DFT results

## tin at the coincidence-lattice interface of copper (111) with the (0001) face of β-phase Si₃N₄, 1 solute per 0.50 nm², 9:1 surface unit cell match, twist angle 0°, Si₃N₄ strain -0.3% and -0.3%
r2SCAN results
remark: not checked against measurements; an idealized interface, with no sites tried inside the Si3N4; the conductor would break within itself first; the fracture surfaces are metastable
E_seg,FS (solute, bulk Cu substitutional site to Cu fracture surface, negative if bound): -1.66 eV

## Cl at the Cu/TaN coincidence phase boundary, (111) plane of Cu against the N-terminated (0001) plane of WC-type TaN, 1 solute per 0.66 nm², 4:3 surface unit cell match, twist angle 30°, TaN strain -0.6% and -0.6%
r2SCAN results
remark: not checked against measurements; an idealized interface, with no sites tried inside the TaN; the fracture surfaces are metastable; the host has moments that may be an artifact
E_seg,FS (solute, bulk Cu substitutional site to Cu fracture surface, negative if bound): -3.81 eV

## Ag at the Cu(111)/3C-SiC(111) coincidence interface with Si-terminated SiC, 1 solute per 0.72 nm², 13:9 surface unit cell match, twist angle 13.9°, SiC strain -1.4% and -1.4%
r2SCAN results
remark: not checked against measurements; an idealized interface, with no sites tried inside the SiC; the conductor would break within itself first
E_seg,FS (solute, bulk Cu substitutional site to Cu fracture surface, negative if bound): -0.58 eV

## In at the Σ13 (320)[001] STGB in fcc Cu, solute coverage of one atom per 0.69 nm²
r2SCAN results
remark: not checked against measurements
FS segregation energy with the solute staying at the site exposed by cleavage, substitutional site in bulk Cu as zero (negative = bound): -1.29 eV

## Ta at the coincidence interface of Cu(111) with Ti-terminated TiN(111), one solute atom per 0.66 nm², matched at 4:3 surface cells, rotated by 30°, TiN strained by -2.4% and -2.4%
r2SCAN results
remark: not checked against measurements; an idealized interface, with no sites tried inside the TiN; the conductor would break within itself first
E_seg,FS (solute, bulk Cu substitutional site to Cu fracture surface, negative if bound): -0.01 eV

## Co at the Cu(111)/α-quartz SiO₂(0001) coincidence interface with O-terminated SiO₂, 1 solute per 0.66 nm², 4:1 surface unit cell match, twist angle 0°, SiO₂ strain 2.8% and 2.8%
r2SCAN results
remark: not checked against measurements; an idealized interface, with no sites tried inside the SiO2; the conductor would break within itself first; the bare oxygen-rich face may have a lower form
E_seg,FS (solute, bulk Cu substitutional site to Cu fracture surface, negative if bound): -0.14 eV

## aluminum at the coincidence interface joining the (111) face of copper to the tantalum-terminated (0001) face of trigonal Ta₂N, 1 solute per 0.72 nm², 13:9 surface unit cell match, twist angle 13.9°, Ta₂N strain -1.2% and -1.2%
r2SCAN results
remark: not checked against measurements; an idealized interface, with no sites tried inside the Ta2N; the conductor would break within itself first
E_seg,FS (solute, bulk Cu substitutional site to Cu fracture surface, negative if bound): -0.16 eV